crystal  space group  case  theory  remark  result  experiment
hexagonal WMoTe$_{4}$  P$\bar{6}$m2, hexagonal  -  LDA  doubtful  directionally averaged hole effective mass (harmonic mean) 0.541 m_e  -
rhombohedral InGaO$_{3}$  R$\bar{3}$, rhombohedral  -0.8% [1$\bar{1}$00] uniaxial strain  LAK  -  computed band gap E$_{g}$ 2.45 eV  unstrained InGaO3 (β-Ga2O3 type, C2/m): band gap = 3.3 eV (approximate)
Sc4AlInN6  C2/m  +1% uniaxial strain along [010]  PBEsol  -  computed band gap E$_{g}$ 0.84 eV  -
MgSnZn2O4  P-42m  -  PBE  -  average volume per atom 14.0 Å^3/atom  -
trigonal Ta$_{2}$Si$_{4}$C$_{3}$Ge$_{3}$  P3m1, trigonal  -  rev-vdW-DF2  -  mass density 6.948 g/cm^3; mean nearest-neighbor separation 2.105 Å; lattice parameter a 3.088 Å; unit-cell edge length c 21.08 Å; mean distance between the Ta site and its first-shell neighbors 2.865 Å  -
rhombohedral HfSiCSn  R3m, rhombohedral  -  PBE  doubtful: it includes the strain energy of another functional's geometry  heat of formation 0.30 eV per atom  -
tetragonal TaAl  P4/mmm, tetragonal  -  PBE+rVV10L  -  computed band gap E$_{g}$ 0.00 eV  TaAl (phase not stated): band gap = 0 eV (metallic, no gap)
cubic strontium hafnate  Pm$\bar{3}$m, cubic  -  GW (G0W0@PBE)  -  computed band gap E$_{g}$ 5.48 eV  band gap = 6.1 eV (cubic perovskite)
γ-dipotassium carbonate  -  -  HSE06@PBE  -  computed band gap E$_{g}$ 5.83 eV  -
trigonal HfZrSn$_{2}$S$_{8}$  P3m1, trigonal  under biaxial strain of +1.6% in the (0001) plane  PET-OMAD-S+D3(BJ) (machine-learned potential)  -  average volume per atom 21.4 Å^3/atom  -
hexagonal ScNi$_{6}$AsP$_{3}$  P$\bar{6}$, hexagonal  fixed ScRh$_{6}$AsP$_{3}$ cell  PBE  -  mean nearest-neighbor separation 2.342 Å; mean distance between the Ni site and its first-shell neighbors 2.653 Å  -
hexagonal Co$_{6}$IrNi  P$\bar{6}$m2, hexagonal  -  r2SCAN  -  heat of formation -0.01 eV per atom  -